According to r2SCAN+rVV10, the reaction B-O + CH3OH → B-OCH3 + H-O of one molecule with one B-O bond in B- and P-doped silica glass with B:P:Si = 3:2:14 (simulated as Si28B6P4O75) (at one 1.37 Å bond picked for a low transition state, with the attacked B bonded to 3 O, and the leaving O to 1 B and 1 Si at an angle of 125° to the bond, with the molecule beside it, before it reacts) (remark: the glass is a bond-switching model) has a B–O distance for the scissile bond (attacked to departing atom) of 1.43 Å, a B–O distance (attacked atom to the molecule's O) of 1.69 Å, a d(O_molecule–H_transferred) of 0.97 Å and an interatomic distance between the departing O and the migrating H of 2.37 Å.